Q: What does PET-OMat-S (machine-learned potential) give for V$_{3}$C (space group Pmmn)?
A: The bulk modulus is 196 GPa.

Task: estimate the rVV10 result for NbMo$_{3}$Se$_{4}$Te$_{4}$ (space group P3m1).
Answer: bulk modulus 44 GPa

Q: What does GGA-PBEsol give for MgSn$_{5}$Te$_{6}$ (space group C2/m)?
A: The bulk modulus is 47 GPa.

Q: What does PET-OMAD-S (machine-learned potential) give for Ba6SeS4 (space group C2/m)?
A: The bulk modulus is 33 GPa.